Within r2SCAN+rVV10, AsH3 adsorbed on a-Si3N4 with 4.3 NH2/nm² and 4.3 NH/nm² (A = 1.16 nm² per cell) (remark: one patch of a glass that a learned potential made; the slab has a lower form) is found to have a change in the cell's dipole moment on adsorption (positive if its positive end points outward) of -0.23 e Å, a ΔE_ZPE of adsorption of 0.05 eV and an entropy of adsorption in the harmonic approximation at 250 °C and 1 bar of -129 J/(mol K).
Butanethiol adsorbed on Cl-capped silicon (100)-(2×1) surface, one Cl on each atom of the dimers (A = 1.18 nm² per cell) was studied in r2SCAN+rVV10, where its change in the cell's dipole moment on adsorption (positive if its positive end points outward) equals -0.01 e Å, its ΔE_ZPE of adsorption equals 0.02 eV and its entropy of adsorption in the harmonic approximation at 250 °C and 1 bar equals -159 J/(mol K).